DFT results

gold(110) surface, 4.3-Å-thick slab by PBEsol+D3(BJ) -> mean density of states in a window of roughly ±0.2 eV centred on EF 0.386 states/eV per atom
aluminum nitride(11-20) surface, 7.8-Å-thick slab by DFT (PBE) -> EA 2.96 eV; vs lab value: AlN (wurtzite, P63mc): electron affinity 1.9 eV (298 K)
Ge2 Mo1 Si2 Ti1(110) surface in F222, No. 22, 4.2-Å-thick slab by SevenNet-0 (machine-learned potential) -> surface energy σ 0.92 J m-2
Ag1 Cu1 In2 Te4 in I-4, No. 82, point defect Ge_In (site 1 of 2), substituted fraction x = 1/8 by DFT (PBEsol) (remark: doubtful) -> total spin moment per cell 0.451 μ_B, largest local magnetic moment (spin contribution) 0.062 μ_B
CsCl-type rubidium bromide(110) surface in Pm-3m, No. 221, 11.5-Å-thick slab by PBE0@PBE -> calculated band gap Eg 5.59 eV; vs lab value: bulk RbBr (NaCl structure, Fm-3m): band gap 7.51 eV
niobium diselenide, point defect As_Se in a sheet, with 12.5% arsenic and -0.75% equibiaxial strain in the sheet plane by r2SCAN meta-GGA -> mean density of states in a window of roughly ±0.4 eV centred on EF 0.700 states/eV per atom
TiSnS4 in C2/m, sheet, 2 layers by PBE+D3(BJ) (remark: doubtful) -> mean density of states in a window of roughly ±0.2 eV centred on EF 0.134 states/eV per atom
Si4 Ti1 V1(010) surface in Amm2, No. 38, 5.2-Å-thick slab by rVV10 -> mean density of states in a window of roughly ±0.2 eV centred on EF 0.762 states/eV per atom